DFT results

crystal	space group	system	method	remark	surface energy [J/m²]	measured
monoclinic HgZn5Te6	Cm	(010)-oriented surface, film thickness 19.5 Å	PBEsol+D3	doubtful: it includes the strain energy of another functional's geometry	0.5	-
hexagonal ZrMoN2	P-6m2	(11-20)-oriented surface, film thickness 7.3 Å	PET-OMAD-S (machine-learned potential)	-	2.3	-
double perovskite MgLa2TiO6	-	(010)-oriented surface, film thickness 8.5 Å	DFT-PBE	-	1.0	-
rhombohedral Hf4N3	R3m	(11-20)-oriented surface, film thickness 4.8 Å	DFT-r2SCAN	doubtful: it includes the strain energy of another functional's geometry	2.6	-
monoclinic FeCo2Pt	C2/m	(010)-oriented surface, film thickness 7.7 Å	DFT (LDA)	-	2.8	-
AlB2-type ScB2	-	(10-11)-oriented surface, film thickness 10.7 Å	DFT-r2SCAN	doubtful: it includes the strain energy of another functional's geometry	2.5	-
orthorhombic CdAl2	Immm	(100)-oriented surface, film thickness 10.1 Å	MACE-MPA-0 (machine-learned potential)	-	0.6	-
beta-Sn3N4	-	(0001)-oriented surface, film thickness 3.5 Å	PET-OMAD-S+D3(BJ) (machine-learned potential)	-	1.1	-
trigonal CoCu3Sn4	P-3m1	(10-10)-oriented surface, film thickness 3.5 Å	DFT-PBEsol	-	1.0	-
rhombohedral ZnAl	R-3m	(11-20)-oriented surface, film thickness 7.2 Å	PBE+D3	doubtful: it includes the strain energy of another functional's geometry	1.2	-
rutile TiO2	P42/mnm	(100) surface, 6.9 Å film	RPBE	doubtful: it includes the strain energy of another functional's geometry	0.5	TiO2 (rutile, P42/mnm): mean surface energy 2.2 J/m² (surface enthalpy)
trigonal La2YLuO6	P3m1	(11-20)-oriented surface, film thickness 7.6 Å	WC	doubtful: it includes the strain energy of another functional's geometry	1.2	-